HSE06 predicts that a missing Si atom (V_Si) in zinc-blende Si₀.₅Ge₀.₅ in #216 (an ordered alloy, charge -2, spin 1, about C3v symmetry, nucleus: Ge with 4 Si at 2.40 to 2.42 Å, 4.12 Å from the atom with the most spin, mean of 6 alike) (remark: the ground state is unsure; the isotropic part lacks core polarization) has an a_iso(⁷³Ge) of -4.96 MHz and a ⁷³Ge dipolar hyperfine constant T (A∥ = a_iso + 2T) of -0.93 MHz.